Relaxed structures from a DFT study of Sn on Se's site in free-standing monolayer 1T-SnSe2

They can include metastable forms and reference structures, such as a clean host or a free molecule. Learned potentials proposed many of the starting structures, and made any amorphous part.

A slab (Se71Sn37, charge -1, net moment 1 μB), relaxed in HSE06:
108
Lattice="22.9362 0 0 -11.4681 19.8634 0 0 0 19" pbc="T T F"
Se -0.037 4.602 7.506
Se 2.158 0.92 7.568
Se 20.86 1.013 7.681
Se 18.979 4.479 7.743
Se -1.927 7.753 7.829
Se 13.347 1.098 7.92
Se 17.142 1.085 7.87
Se 11.447 4.412 7.935
Se 15.248 4.418 7.887
Se 3.937 4.471 7.86
Se 1.939 7.738 7.902
Se 5.742 7.727 7.93
Se 9.553 7.731 7.927
Se 13.362 7.737 7.91
Se 17.169 7.749 7.867
Se -3.828 11.047 7.891
Se 0.006 11.046 7.883
Se 3.823 11.041 7.911
Se 7.647 11.048 7.927
Se 11.463 11.058 7.937
Se 15.278 11.057 7.919
Se -5.725 14.343 7.93
Se -1.912 14.344 7.914
Se 1.909 14.341 7.91
Se 5.725 14.339 7.916
Se -7.621 17.606 7.939
Se -3.809 17.645 7.939
Se 3.801 17.637 7.899
Se 7.634 17.62 7.906
Se -0.006 17.654 7.926
Se 5.778 1.091 7.98
Se 9.559 1.096 7.956
Se 7.647 4.408 7.954
Se 9.571 14.378 7.96
Se 13.366 14.375 7.967
Se 11.474 17.727 8.04
Sn 1.806 3.196 8.663
Sn 20.899 3.291 9.089
Sn 19.117 0 9.415
Sn 17.17 3.289 9.416
Sn -0.017 6.613 9.374
Sn 15.285 6.623 9.449
Sn 19.105 6.626 9.386
Sn -1.915 9.933 9.428
Sn 5.753 3.296 9.533
Sn 9.561 3.303 9.519
Sn 13.369 3.308 9.483
Sn 3.832 6.631 9.498
Sn 7.655 6.627 9.495
Sn 11.467 6.627 9.487
Sn 1.904 9.937 9.466
Sn 5.733 9.946 9.481
Sn 9.559 9.945 9.49
Sn 13.373 9.942 9.483
Sn 17.197 9.933 9.457
Sn -7.646 13.249 9.5
Sn -3.824 13.238 9.476
Sn -0.003 13.238 9.462
Sn 3.824 13.246 9.474
Sn 7.645 13.261 9.49
Sn 11.466 13.269 9.524
Sn -5.727 16.544 9.51
Sn -1.912 16.546 9.488
Sn 1.911 16.55 9.471
Sn 5.733 16.562 9.473
Sn 9.553 16.595 9.542
Sn -7.657 19.824 9.474
Sn -3.808 19.847 9.533
Sn 0.001 19.858 9.5
Sn 3.812 19.858 9.458
Sn -0.023 0.11 9.583
Sn -9.555 16.58 9.557
Se 19.103 2.225 10.929
Se -1.883 5.483 10.884
Se 15.289 2.226 11.024
Se 13.385 5.529 11.034
Se 17.216 5.51 10.968
Se -3.823 8.791 10.984
Se -0.032 8.813 10.977
Se 3.835 8.846 11.04
Se 7.645 8.835 11.048
Se 11.468 8.831 11.047
Se 15.289 8.82 11.022
Se -5.721 12.111 11.041
Se -1.914 12.121 11.019
Se 1.907 12.137 11.03
Se 5.725 12.139 11.045
Se 0.005 15.437 11.037
Se 3.817 15.447 11.035
Se 1.912 18.757 11.041
Se 5.717 18.781 11.005
Se 7.678 2.224 11.096
Se 11.479 2.208 11.068
Se 5.737 5.526 11.054
Se 9.563 5.532 11.061
Se 9.549 12.135 11.061
Se 13.378 12.125 11.062
Se -7.629 15.406 11.076
Se -3.81 15.427 11.056
Se 7.628 15.432 11.057
Se 11.46 15.45 11.105
Se -9.379 18.696 11.144
Se -5.711 18.742 11.061
Se -1.886 18.746 11.073
Se 9.398 18.733 11.104
Se 4.015 2.095 11.214
Se 1.892 5.762 11.155
Sn 1.502 3.082 11.494
